Simulation summary

hexagonal La2O3 [P-3m1], Cr on La's site, charge -1, spin 2, about C1 symmetry, nucleus: La with 7 O at 2.34 to 2.96 Å, 3.98 Å from the atom with the most spin; r2SCAN on HSE06 geometries (remark: hardly checked against measurements for such a metal; the isotropic part lacks core polarization); isotropic hyperfine constant a_iso of ¹³⁹La: 2.96 MHz; anisotropic HF constant b of ¹³⁹La (defined by A∥ = a + 2b): 0.20 MHz